Calculations on ordered CdAl1.5Ga0.5Te4 (space group C2, #5) with PET-OMAD-S (machine-learned potential) yield a volume per atom of 31.6 A^3/atom.

Calculations on ordered HfSi1.5Ge1.5C (space group R3m, #160) with DFT-PBEsol yield a volume per atom of 17.3 A^3/atom.

With r2SCANh, we obtain for carbon diselenide (space group P42/mnm, #136) (at 0.5 GPa) a calculated E_gap of 2.81 eV.

Calculations on AlNb4Mo5 (space group P4/mmm, #123) with DFT-HSE06 (remark: doubtful: it includes the strain energy of another functional's geometry) yield a formation enthalpy of -0.11 eV atom⁻¹.

Calculations on Zr3GeAs (space group Cmcm, #63) with PET-OMAD-S (machine-learned potential) yield a lowest optical phonon frequency at Γ (imaginary shown as negative) of 64.65 cm-1.

With DFT-r2SCAN, we obtain for BeCdSiO4 (space group I-4, #82) a c13 of 90.30 GPa, a c33 of 125.4 GPa, a c44 of 66.02 GPa, a Poisson's ratio (Hill) of 0.297, a polycrystalline longitudinal elastic wave velocity vl of 6.613 km s⁻¹ and a shear sound speed (polycrystalline) of 3.556 km s⁻¹.

Calculations on NiCr2TiO6 (space group R3, #146) with DFT-r2SCAN yield a volume per atom of 9.8 A^3/atom.

With DFT-PBEsol, we obtain for Sr2YScAu4Zn4 (space group C2/m, #12) a volume per atom of 21.6 A^3/atom.